Within ωB97X-D3(BJ), the reactant-side complex (gas-phase ligand exchange, ScH₂Cl + AlH₃ → ScH₃ + AlH₂Cl) (singlet) is found to have an aluminum–chlorine distance for the bond that the reaction forms of 4.51 Å and an aluminum-chlorine bond order from Mayer analysis for the bond that the reaction forms of 0.00.

An In atom (neighbours O at 2.09, 2.13, 2.15, 2.28, 2.31 and 2.35 Å; nearest metal In at 3.16 Å; 2.55 Å from the defect) at interstitial H (charge +1; as a hydroxyl; nearest metals In at 2.6 Å, In at 2.6 Å, In at 2.6 Å, In at 2.7 Å and In at 2.8 Å) in amorphous In₂O₃ was studied in LAK ΔSCF on r2SCAN geometries (remark: not checked against measurements; a learned potential made the glass; without the cell's charged background, about 0.2 eV higher per unit of positive charge), where its In 3d core-level shift (CLS) from the mean In binding energy in the pristine film equals 0.65 eV.

A complex of a hafnium dopant on a gallium site and a calcium dopant on a gallium site (Hf_Ga–Ca_Ga) in β-Ga₂O₃ (charge +1, spin 1/2, on the Ga site with 6 O at a mean 2.00 Å and the Ga site with 6 O at a mean 2.00 Å, about C1 symmetry, nucleus: Ca with 6 O at 2.15 to 2.31 Å, part of the defect, 2.29 Å from the atom with the most spin) was studied in DD-PBE0 on HSE06 geometries (remark: the isotropic part lacks core polarization), where its ⁴³Ca Fermi contact coupling equals 2.29 MHz and its anisotropic ⁴³Ca hyperfine constant b (A∥ = a + 2b) equals -0.44 MHz.

Within DD-RSH-CAM, a niobium dopant on a gallium site (Nb_Ga) in GaSb is found to have an upper limit of the stable charge-state range of 0.00 e and a minimum stable charge state of -1 e.